Calculated properties

[PBE0-D3(BJ)//ωB97X-D3(BJ)] the gas-phase dissociation Mo(OH) → Mo + OH (remark: not checked against measurements): BDE at 0 K = 3.47 eV
[DD-PBE0 on HSE06 geometries] wurtzite GaN (P63mc), Mg on Ga's site, charge 0, spin 1/2, about C1 symmetry, nucleus: Ga with 4 N at 1.94 to 1.95 Å, 4.85 Å from the atom with the most spin (remark: may not be the lowest state of this charge; the cell is far too small for this state; the isotropic part lacks core polarization): gallium-69 contact hyperfine constant = -22.9 MHz, Ga-69 dipolar hyperfine constant A_dip (A∥ = A_iso + 2A_dip) = 0.88 MHz
[ωB97M-V//ωB97X-D3(BJ)] gas-phase dissociative electron attachment e⁻ + RhMe2 → RhMe + CH3⁻ (remark: not checked against measurements; a ground state's spin is unsure): thermochemical reaction threshold ΔE(0 K) = 2.27 eV
[r²SCAN] amorphous In-Ga-Zn oxide (In:Ga:Zn = 4:1:1), O atom (of those within 4 Å) whose 1s level changes most at an O vacancy (charge +2) (remark: such values missed their lab check; a learned potential made the glass; some sites include a lasting rearrangement of the glass): size of the quadrupole coupling C_Q of ¹⁷O (mean over the 3 sites where it's bonded to 3 In) = 5.76 MHz
[r²SCAN] c-silicon, substitutional gold atom paired with a substitutional nitrogen atom (Au(Si)–N(Si)), charge 0, C3v symmetry, atom: the defect's N, with 3 Si as neighbours (remark: the ground state's spin is unsure; another spin is lower in r2SCAN): on-site force constant along the stiffest axis (all other atoms fixed) = 17.7 eV/Å², self-force constant along the middle principal axis with the rest of the lattice frozen = 17.6 eV/Å², on-site force constant along the softest direction (all other atoms fixed) = 5.49 eV/Å²
[PBE0-D3(BJ)] gas-phase reaction Ti(NMe2)2(OiPr)2 → Ti(NMe2)(OiPr)2 + NMe2: length of the Ti-N bond to the dissociating ligand before dissociation = 1.899 Å, total WMBO to the leaving ligand = 0.95, relaxed stretching force constant of the bond being broken = 314 N/m, total Bader charge of the departing ligand in the reactant complex = -0.52 e, electronic dissociation energy to unrelaxed fragments = 348 kJ/mol
[ωB97M-V//r2SCAN+rVV10] amorphous HfO2 film surface with an areal OH density of 6.7/nm², reaction Ta(NMe2)5 → Ta(NMe2)4* + NMe2* (with one of the surface's OH pulled off it and onto the Ta, so that the unit has no bond to the surface; Ta(NMe2)5 = pentakis(dimethylamido)tantalum), 1.19 nm² cell (remark: r2SCAN+rVV10 missed its lab check on barriers; a lower, reacted state exists; one patch of a glass that a learned potential made): surface reaction barrier starting from the adsorbed state = 0.93 eV
[ωB97X-D3(BJ)] gaseous HfCp2Br2⁻, doublet, anion of: dibromobis(cyclopentadienyl)hafnium: angle between the Hf–Cp centroid vectors = 134 degrees
[harmonic transition-state theory on RPBE//rev-vdW-DF2] CH3OH* → CH2OH* + H* on Mo(321): decadic logarithm of the forward rate coefficient in s⁻¹ at 200 °C = 4.9, decadic logarithm of the forward rate coefficient in s⁻¹ at 300 °C = 6.1, decadic logarithm of the forward rate coefficient in s⁻¹ at 400 °C = 7.0, log10 of the reverse rate constant in s⁻¹ at 300 °C, per site at unit coverages = 0.5, log10 of the reaction probability per gas-surface collision at 300 °C = -6.6
[transition-state theory on HSE06-D3(BJ)//r2SCAN+rVV10] amorphous Ta2O5 film surface with an areal OH density of 4.7/nm², reaction O-H* + MoO2Cl2 → O-MoOCl2(OH)* at a full inhibitor layer of bis(dimethylamino)dimethylsilane (bound by SiMe2(NMe2)2 + H* → SiC4H12N* + C2H7N; 3.1 per nm²), less one molecule per cell,, 1.27 nm² cell, gas at 10 Pa (remark: not checked against measurements; one patch of a glass that a learned potential made; other bonds change too; the product can fall back, so it assumes a further step that takes 1 s; the slab has a lower form; with estimated vibrations): log10 of net reaction events per site per second at 250 °C, disregarding competing reactions = -6.2, log10 of net reaction events per site per second at 400 °C, disregarding competing reactions = -7.9, log10 of net reaction events per site per second at 550 °C, disregarding competing reactions = -8.9
[rev-vdW-DF2 with HSE06 band edges] wurtzite aluminum nitride (P63mc), chromium in an interstitial position (Cr(i)), with the pure elements as reservoirs (remark: a lower state may be missing; not checked against measurements): formation energy with the Fermi level at midgap = 6.49 eV, lowest-formation-energy charge state at midgap = 1 e
[transition-state theory on optB88-vdW//r2SCAN+rVV10] amorphous Si3N4 with 4.3×10¹⁴ cm⁻² NH2 and 4.3×10¹⁴ cm⁻² NH, reaction [C5H9O2]* + Mo(CO)6 → [C5H9O2]Mo(CO)5* + CO at a full inhibitor layer of pivalic acid (bound by tBuCOOH + NH2* → C5H9O2* + NH3; 3.4 per nm²), 1.16 nm² cell, gas at 10 Pa (remark: not checked against measurements; from a constrained structure, not a true saddle; its edge-sharing tetrahedra may be unusually reactive; one patch of a glass that a learned potential made; the slab has a lower form; with estimated vibrations): log10 of net reaction events per site per second at 150 °C, disregarding competing reactions = -16.0, log10 of net reaction events per site per second at 250 °C, disregarding competing reactions = -13.0, log10 of net reaction events per site per second at 350 °C, disregarding competing reactions = -10.9
[transition-state theory on r2SCAN+rVV10] clean (111) surface of platinum, MoO2Cl2 adsorbed on a full inhibitor layer of ethanol (bound by EtOH → C2H5O* + ½ H2; 4.2 per nm²), 1.67 nm² cell (remark: not checked against measurements; the reference layer relaxed to a lower form; with estimated vibrations): activation energy for molecular desorption from the Arrhenius equation at 400 °C = 0.61 eV, log10 of the pre-exponential factor for molecular desorption in s⁻¹ at 400 °C = 16.9, common logarithm of k_des in s⁻¹ for the molecularly adsorbed species leaving intact at 250 °C = 11.0, common logarithm of k_des in s⁻¹ for the molecularly adsorbed species leaving intact at 400 °C = 12.3, common logarithm of k_des in s⁻¹ for the molecularly adsorbed species leaving intact at 550 °C = 13.1
[r2SCAN+rVV10 with HSE06 band edges] 2H-molybdenum disulfide, molybdenum-site sodium (Na(Mo)), with the pure elements as reservoirs (remark: not checked against measurements): formation energy with the Fermi level at midgap = 5.06 eV, lowest-formation-energy charge state at midgap = -1 e
[RPBE + transition-state theory with r2SCAN vibrations] niobium trialuminide (Al3Nb) (I4/mmm), 0.2 at.% excess Al, D022 structure (remark: the same calculation in r2SCAN missed its lab check on diffusion in compounds; leaves out a mechanism that could be faster; a lower path may exist): diffusion activation energy Q of Nb in the c direction at 300 °C (net atomic transport, not tracer) = 5.38 eV, base-10 logarithm of the net-transport diffusion coefficient of niobium along [001], as distinct from its tracer value, in cm²/s at 100 °C = -72.5, base-10 logarithm of the net-transport diffusion coefficient of niobium along [001], as distinct from its tracer value, in cm²/s at 300 °C = -47.2, base-10 logarithm of the net-transport diffusion coefficient of niobium along [001], as distinct from its tracer value, in cm²/s at 400 °C = -40.1
[PBE0-D3(BJ) on r2SCAN+rVV10 geometries] porous OSG (SiCOH) with CH3/Si = 2/3 (Si27C18O45H54 cell), one Xe atom, at one cell's lowest site, centred 3.01 Å from the nearest atom of the undisturbed glass, closest contact Xe to H 3.25 Å (remark: not checked against measurements; the glass is a bond-switching model): incorporation energy relative to the isolated gas species (negative if bound) = -0.28 eV